DFT results

Mg$_2$CdZnSe$_4$(010) (space group Cm, monoclinic), 6.3 Å film; HISS; EA 3.2 eV
InAsS$_3$, sheet; HSEsol; EA 4.6 eV
CaBi2O4 (space group Fdd2), (010) surface, 11.9 Å film; r²SCAN; EA 1.7 eV
MgVI$_4$ (space group P2/m, monoclinic), sheet, 2 layers; rVV10; EA 3.6 eV
CaS$_2$O$_6$ (space group R3, rhombohedral), sheet, 1 layer; HSE06+D3; EA 1.8 eV
NaIO3 (space group Pnma), (100) surface, 12.8 Å film; HSEsol; EA 3.0 eV
WSTe, neutral $\mathrm{Te_{W}}$ (12-fold site) in a sheet, 36-atom cell; r2SCAN-L; EA 4.5 eV
Sn2ZnO3 (space group Pmmn), sheet, 2 layers; HISS; EA 2.7 eV
HgZn2S2Te (space group Imm2), (100) surface, 8.0 Å film; r2SCAN+SOC; EA 3.8 eV
Tl$_2$HgSe$_2$(010) (space group Pbam, orthorhombic), 5.7 Å film; r2SCAN+rVV10; EA 3.7 eV
MgAcReO$_6$(11$\bar{2}$0) (space group P312, trigonal), 5.2 Å film; HSEsol; EA 4.4 eV
Cu$_2$O$_3$(010) (space group Fdd2, orthorhombic), 8.9 Å film; HSE06; EA 6.4 eV